DFT results

PBEsol ΔSCF on r2SCAN+rVV10 geometries gives a Hf atom (in C2H6HfN; bonded to N, and to 4 O of the surface) of the adsorbed product of the step O-H* + (O)2Hf(NMe2)2* → (O)3Hf(NMe2)* + HNMe2 (earlier: Hf(NMe2)4 binds at O-H and loses NMe2 as HNMe2, then the grafted group loses NMe2 as HNMe2 to another O-H) on hydroxylated m-HfO2(-111) with terminal and bridging OH coverages of 2.3 and 2.3 nm⁻² (adsorption density 0.76 nm⁻²) (remark: its lab check passed, but had no case like this; the product may have lower forms; less sure for a transition metal in a compound) a Hf 4f7/2 BE shift from the substrate signal of -1.03 eV.